{"formula": "W3MoTe8", "case": "nanosheet", "xc": "PBE", "mean NN distance [Å]": 2.751, "out-of-plane distance between the outermost atoms [Å]": 4.176, "a [Å]": 6.969, "cell length b [Å]": 12.64, "average distance from Mo to its 8 nearest neighbors [Å]": 2.797, "average distance from W to its 8 nearest neighbors [Å]": 2.797}
{"formula": "CuNi(100) slab", "sg": "#12", "case": "4.0-Å-thick slab", "xc": "PBEsol", "mean NN distance [Å]": 2.422, "slab thickness d between the centres of the outermost atoms [Å]": 2.085, "shortest interatomic distance [Å]": 2.368}
{"formula": "Nb3Se2S4", "sg": "#1", "case": "nanosheet, N = 2 layers", "xc": "PBE+D3(BJ)", "mean NN distance [Å]": 2.493, "out-of-plane distance between the outermost atoms [Å]": 9.588, "avg. interlayer spacing [Å]": 6.086}
{"formula": "SnO2", "sg": "I-4", "case": "(100) surface, 10.0 Å film", "xc": "PBE", "mean NN distance [Å]": 1.966, "slab thickness d between the centres of the outermost atoms [Å]": 5.587, "shortest interatomic distance [Å]": 1.935}
{"formula": "w-BN", "sg": "P63mc", "case": "(10-10) surface, 13.2 Å film", "xc": "PBEsol", "mean NN distance [Å]": 1.518, "slab thickness d between the centres of the outermost atoms [Å]": 11.62, "shortest interatomic distance [Å]": 1.390}
{"formula": "InScY2N4(11-20) slab", "sg": "#166", "case": "8.4-Å-thick slab", "xc": "PBEsol", "mean NN distance [Å]": 2.218, "slab thickness d between the centres of the outermost atoms [Å]": 6.693, "shortest interatomic distance [Å]": 2.133}
{"formula": "CaF2-type nickel disilicide(111) slab", "case": "6.3-Å-thick slab", "xc": "PBE", "mean NN distance [Å]": 2.328, "slab thickness d between the centres of the outermost atoms [Å]": 4.436, "shortest interatomic distance [Å]": 2.327}
{"formula": "LiC6", "sg": "P6/mmm", "case": "(10-10) surface, 14.9 Å film", "xc": "PBEsol", "mean NN distance [Å]": 1.521, "slab thickness d between the centres of the outermost atoms [Å]": 13.56, "shortest interatomic distance [Å]": 1.291}